Calculated properties

According to r2SCAN+rVV10, indium and tantalum co-doped ZrO$_{2}$, monoclinic P21/c polymorph, 3.12% and 3.12% of cation sites respectively (zero pressure, one Zr$_{30}$InTaO$_{64}$ SQS) has a density of 6.023 g/cm³ and an effective polar phonon frequency of 347 cm-1. According to r2SCAN+rVV10, wurtzite-type GaN with zinc substituted on 12.5% and molybdenum on 4.17% of the cation sites (zero pressure, one Ga$_{40}$Zn$_{6}$Mo$_{2}$N$_{48}$ SQS) has a density of 6.077 g/cm³, an effective polar phonon frequency (perpendicular to c) of 511 cm-1 and an effective polar phonon frequency (along c) of 469 cm-1. According to rev-vdW-DF2, solid Bi(iPr)3 (molecular crystal, space group Pc, 2 formula units per primitive cell) has a density of 2.018 g/cm³ and a lattice constant along the unique axis of 10.005 Å. According to rev-vdW-DF2, solid Nb(dmamp)2(NtBu)Cl (molecular crystal, space group P21/c, 4 formula units per primitive cell, hypothetical packing copied from the Ta analogue) has a density of 1.345 g/cm³ and a lattice constant along the unique axis of 13.093 Å. According to r2SCAN+rVV10, polar orthorhombic (Pca21) Hf0.5Zr0.5O2 with Al on 6.25% of the cation sites and compensating vacancies on 1.56% of the O sites ((001) film at -1% biaxial strain, one quasi-random Hf15Zr15Al2O63 cell) has a density of 8.095 g/cm³ and an effective polar phonon frequency of 295 cm-1. According to r2SCAN+rVV10, P21/c monoclinic ZrO$_{2}$ with 12.5% Y and 6.25% Ge cation-site substitution and 3.12% compensating O-site vacancies (zero pressure, one Zr$_{26}$Y$_{4}$Ge$_{2}$O$_{62}$ SQS) has a density of 5.650 g/cm³ and an effective polar phonon frequency of 340 cm-1. At the rev-vdW-DF2 level, solid Fe(tBu-amd)2 (molecular crystal, space group Aea2, 2 formula units per primitive cell) shows a density of 1.156 g/cm³, a shortest lattice constant of 11.322 Å, a middle lattice constant of 13.521 Å, a longest lattice constant of 14.807 Å and a lowest optical phonon wavenumber at Γ of 36 cm-1. According to r2SCAN+rVV10, monoclinic (P21/c) Hf0.5Zr0.5O2 with Sr on 3.12% of the cation sites and compensating vacancies on 1.56% of the O sites (clamped to the polar phase's (001) plane at 0% biaxial strain, in its own lowest orientation, one quasi-random Zr16Hf15SrO63 cell) has a density of 7.837 g/cm³ and an effective polar phonon frequency of 343 cm-1. According to r2SCAN+rVV10, Ge-doped wurtzite Al$_{0.75}$Sc$_{0.25}$N with Ge on 12.5% of cation sites and charge-compensating vacancies on 4.17% of cation sites (zero pressure, one Al$_{28}$Sc$_{12}$Ge$_{6}$N$_{48}$ SQS) has a density of 3.668 g/cm³, an effective polar phonon frequency (perpendicular to c) of 595 cm-1 and an effective polar phonon frequency (along c) of 433 cm-1. According to rev-vdW-DF2, solid Co(C8H7F3NO2)2 (C8H7F3NO2 has SMILES Cc1nc(C=C([O-])C(F)(F)F)oc1C) (molecular crystal, space group P21/c, 4 formula units per primitive cell) has a density of 1.703 g/cm³ and a lattice constant along the unique axis of 11.475 Å. According to RPBE on rescaled r2SCAN cells, a-Cu$_{60}$Zr$_{40}$ (non-spin-polarized DFT) (remark: not checked against measurements; a learned potential made the glass) has a density of 7.30 g/cm³. At the GGA-PBEsol level, randomly placed interstitial O atoms in Ta (Im-3m) (12.0 per 100 lattice sites) shows a density of 16.6 g/cm³ and a volume change from the perfect crystal with as many sites (uncertain by 0.5 points or more) of 4.6 %. At the r2SCAN+rVV10 level, tetragonal ZrO$_{2}$ in P42/nmc with Al at 6.25% and Ce at 3.12% of the cation sites and O vacancies at 1.56% of the O sites for charge neutrality (zero pressure, one Zr$_{29}$Al$_{2}$CeO$_{63}$ SQS) (remark: the tetragonal cell is distorted, and is tetragonal only on average) shows a density of 5.910 g/cm³ and an effective polar phonon frequency of 241 cm-1. At the r2SCAN+rVV10 level, polar orthorhombic (Pca21) ZrO2 with Nb on 6.25% of the cation sites and N on 3.12% of the anion sites (stress-free, one quasi-random Zr30Nb2O62N2 cell) shows a density of 6.053 g/cm³ and an effective polar phonon frequency of 305 cm-1. At the r2SCAN+rVV10 level, Mg-substituted m-phase HfO$_{2}$ (P21/c) with a Mg cation fraction of 3.12% and a compensating O-vacancy fraction of 1.56% (zero pressure, one Hf$_{31}$MgO$_{63}$ SQS) shows a density of 9.955 g/cm³ and an effective polar phonon frequency of 346 cm-1. At the r2SCAN+rVV10 level, Mg-substituted m-phase HfO$_{2}$ (P21/c) with a Mg cation fraction of 3.12% and a compensating O-vacancy fraction of 1.56% (ε$_{xx}$ = ε$_{yy}$ = -1% referred to the polar phase's (001) plane, this phase's own lowest-energy orientation, one SQS realization, Hf$_{31}$MgO$_{63}$) shows a density of 10.145 g/cm³ and an effective polar phonon frequency of 356 cm-1. According to r2SCAN+rVV10, Sr-doped tetragonal (P42/nmc) Hf$_{0.5}$Zr$_{0.5}$O$_{2}$ with Sr on 6.25% of cation sites and compensating vacancies on 3.12% of O sites (ε$_{xx}$ = ε$_{yy}$ = -2% referred to the polar phase's (001) plane, this phase's own lowest-energy orientation, one SQS realization, Hf$_{15}$Zr$_{15}$Sr$_{2}$O$_{62}$) (remark: the tetragonal cell is distorted, and is tetragonal only on average) has a density of 8.117 g/cm³ and an effective polar phonon frequency of 261 cm-1. At the r2SCAN+rVV10 level, monoclinic ZrO$_{2}$ (P21/c) containing Nb substituents at 12.5% of cation sites, with charge neutrality kept by cation vacancies at 3.12% of cation sites (zero pressure, one Zr$_{27}$Nb$_{4}$O$_{64}$ SQS) shows a density of 5.790 g/cm³ and an effective polar phonon frequency of 343 cm-1. At the GGA-PBEsol level, atomic site-swapping disorder in monoclinic AuAl (P2$_{1}$/m, No. 11) (long-range order parameter S = 0.76, with 1 fully ordered and 0 fully disordered) (remark: the perfect host distorts too; a cell changed shape, which a film might not allow) shows a density of 10.9 g/cm³ and a volume change from the perfect crystal with as many sites (uncertain by 0.5 points or more) of 0.3 %. At the rev-vdW-DF2 level, solid Ga(iPr-guan)2(NMe2) (molecular crystal, space group P21/c, 4 formula units per primitive cell) shows a density of 1.188 g/cm³ and a lattice constant along the unique axis of 15.917 Å. According to r2SCAN+rVV10, Ca-doped tetragonal (P42/nmc) Hf$_{0.5}$Zr$_{0.5}$O$_{2}$ with Ca on 9.38% of cation sites and compensating vacancies on 4.69% of O sites (zero pressure, one Zr$_{15}$Hf$_{14}$Ca$_{3}$O$_{61}$ SQS) (remark: the tetragonal cell is distorted, and is tetragonal only on average; nearer to cubic than to tetragonal) has a density of 7.687 g/cm³ and an effective polar phonon frequency of 281 cm-1. At the r2SCAN+rVV10 level, HfO$_{2}$:Gd (Pca2₁, 12.5% cation-site substitution, 3.12% of O sites vacant for charge balance) ((001) film, -2% biaxial strain, one Hf$_{28}$Gd$_{4}$O$_{62}$ SQS) shows a density of 10.355 g/cm³ and an effective polar phonon frequency of 305 cm-1. According to GGA-PBEsol, atomic site-swapping disorder in hexagonal Ti$_{3}$Al (P6$_{3}$/mmc, No. 194) (long-range order parameter S = 0.00, with 1 fully ordered and 0 fully disordered) has a density of 4.33 g/cm³ and a volume change from the perfect crystal with as many sites (uncertain by 0.5 points or more) of 1.2 %. According to GGA-PBEsol, randomly placed N atoms on C sites in TiC (Fm-3m) (2.9 per 100 lattice sites, or 6% of the C sites) has a density of 5.04 g/cm³ and a volume change from the perfect crystal with as many sites (uncertain by 0.5 points or more) of -0.4 %.